NiMoO4 [Cmcm], spins up-down-up-down by N12 -> net moment 0.00 μB per atom
Ba3IrO6 [C2/m], +1.2% biaxial strain in the (010) plane by r2SCAN meta-GGA (remark: doubtful: two programs disagree under PBEsol) -> net moment 0.30 μB per atom
KNdO2 [R-3m] by PBEsol+SOC -> net moment 0.74 μB per atom
Mn2Ir2Co2GaSi [P-4m2], +0.75% biaxial strain in the (001) plane by HSE06 hybrid DFT -> net moment 1.25 μB per atom